DFT results

* YPaV<sub>2</sub>O<sub>8</sub> (I-4m2, No. 119): r2SCAN meta-GGA effective density of valence states at 300 K 3.5e+20 per cm³, distance to the next valence band of its spin 0.11 eV
* KCo<sub>4</sub>(PO<sub>4</sub>)<sub>3</sub> (Pnnm, No. 58): r²SCAN+U effective density of valence states at 300 K 3.2e+20 per cm³, distance to the next valence band of its spin 0.00 eV, distance to the valence top of the other spin 0.28 eV
* Ba<sub>2</sub>Cu<sub>2</sub>P<sub>2</sub>Te<sub>2</sub>O<sub>13</sub> (C2/c, No. 15): r2SCAN meta-GGA effective density of valence states at 300 K 4.9e+20 per cm³, distance to the next valence band of its spin 0.00 eV, distance to the valence top of the other spin 0.06 eV
* Mn<sub>3</sub>O<sub>5</sub>(OH) (Cm, No. 8): r²SCAN+U effective density of valence states at 300 K 1.1e+20 per cm³, distance to the next valence band of its spin 0.33 eV, distance to the valence top of the other spin 0.71 eV
* BiFeO<sub>3</sub> (C2/c, No. 15): r²SCAN+U effective density of valence states at 300 K 2.9e+20 per cm³, distance to the next valence band of its spin 0.00 eV, distance to the valence top of the other spin 0.03 eV
* Cs<sub>3</sub>MnO<sub>4</sub> (Imm2, No. 44): r²SCAN+U effective density of valence states at 300 K 8.1e+20 per cm³, distance to the next valence band of its spin 0.00 eV, distance to the valence top of the other spin 1.19 eV
* Ra<sub>2</sub>CmRuO<sub>6</sub> (Fm-3m, No. 225): r2SCAN meta-GGA effective density of valence states at 300 K 6.5e+19 per cm³, distance to the next valence band of its spin 0.00 eV, distance to the valence top of the other spin 0.27 eV
* CoMn<sub>2</sub>TiO<sub>6</sub> (R3, No. 146): r²SCAN+U effective density of valence states at 300 K 1.9e+20 per cm³, distance to the next valence band of its spin 0.33 eV, distance to the valence top of the other spin 1.34 eV
* Ce6CrSi2S14 (P1): r2SCAN meta-GGA effective density of valence states at 300 K 1.6e+20 per cm³, distance to the next valence band of its spin 0.20 eV, distance to the valence top of the other spin 1.68 eV
* Li<sub>3</sub>Ni<sub>4</sub>FeO<sub>8</sub> (P-1, No. 2): r²SCAN+U effective density of valence states at 300 K 2.8e+19 per cm³, distance to the next valence band of its spin 0.06 eV, distance to the valence top of the other spin 0.33 eV
* CrThSe<sub>3</sub> (Pnma, No. 62): r2SCAN meta-GGA effective density of valence states at 300 K 1.3e+20 per cm³, distance to the next valence band of its spin 0.00 eV, distance to the valence top of the other spin 0.81 eV
* C14H34B18CoOS4 (P1): r²SCAN+rVV10 effective density of valence states at 300 K 2.3e+20 per cm³, distance to the next valence band of its spin 0.79 eV, distance to the valence top of the other spin 0.87 eV
* TlNiAlF<sub>6</sub> (P312, No. 149): r²SCAN+U effective density of valence states at 300 K 5.2e+19 per cm³, distance to the next valence band of its spin 0.81 eV, distance to the valence top of the other spin 0.20 eV
* NaGa2PaBr8 (P2/m): r²SCAN+rVV10 effective density of valence states at 300 K 7.1e+19 per cm³, distance to the next valence band 0.25 eV
* AgCr<sub>2</sub>PaO<sub>8</sub> (I-4m2, No. 119): r2SCAN meta-GGA effective density of valence states at 300 K 5.3e+19 per cm³, distance to the next valence band of its spin 0.25 eV, distance to the valence top of the other spin 1.02 eV
* C<sub>5</sub>H<sub>6</sub>NO<sub>7</sub>V<sub>3</sub> (P2<sub>1</sub>, No. 4): r²SCAN+rVV10 effective density of valence states at 300 K 1.1e+21 per cm³, distance to the next valence band of its spin 0.00 eV
* DyCrO<sub>4</sub> (I4<sub>1</sub>22, No. 98): r²SCAN+U effective density of valence states at 300 K 6e+20 per cm³, distance to the next valence band of its spin 0.00 eV, distance to the valence top of the other spin 2.10 eV
* MoP<sub>2</sub>O<sub>7</sub> (C2/c, No. 15): r²SCAN+U effective density of valence states at 300 K 1.8e+20 per cm³, distance to the next valence band of its spin 0.00 eV, distance to the valence top of the other spin 1.48 eV
* CuMg<sub>2</sub>F<sub>6</sub> (Cmce, No. 64): r2SCAN meta-GGA effective density of valence states at 300 K 9.3e+20 per cm³, distance to the next valence band of its spin 0.00 eV, distance to the valence top of the other spin 0.45 eV
* Na<sub>6</sub>TiCl<sub>8</sub> (R-3m, No. 166): r²SCAN+U effective density of valence states at 300 K 9.1e+20 per cm³, distance to the next valence band of its spin 0.00 eV
* Li<sub>2</sub>Ni<sub>3</sub>SbO<sub>8</sub> (R-3, No. 148): r²SCAN+U effective density of valence states at 300 K 5.1e+19 per cm³, distance to the next valence band of its spin 0.01 eV, distance to the valence top of the other spin 1.12 eV
* Ce<sub>5</sub>C<sub>2</sub>Br<sub>9</sub> (Pnma, No. 62): r²SCAN+U effective density of valence states at 300 K 2.2e+20 per cm³, distance to the next valence band of its spin 0.00 eV, distance to the valence top of the other spin 0.01 eV
* NaGdCu2F8 (I422): r2SCAN meta-GGA effective density of valence states at 300 K 7.2e+20 per cm³, distance to the next valence band of its spin 0.00 eV, distance to the valence top of the other spin 0.19 eV
* Pb<sub>3</sub>Mn<sub>5</sub>V<sub>2</sub>O<sub>16</sub> (P-3m1, No. 164): r²SCAN+U effective density of valence states at 300 K 4.7e+20 per cm³, distance to the next valence band of its spin 0.00 eV, distance to the valence top of the other spin 1.40 eV